First-principles data

At the B3LYP-D4/C-PCM with no outer waters level, [Sn(H2PO4)2(OH)2(H2O)2](aq) (octahedral, singlet, ligand bound by 2 phosphoryl O, protonated at phosphoryl O ×4; ligand, in any protonation state: phosphate) shows a minimum Sn–O(phosphoryl) bond distance of 2.069 Å, a longest Sn–O_phosphoryl bond length of 2.075 Å, a min. bond length (Sn-OH) of 1.997 Å, a longest Sn–O(hydroxide) bond length of 2.034 Å, a shortest Sn–OH2 bond length of 2.169 Å and a longest Sn–O(H2O) bond of 2.213 Å.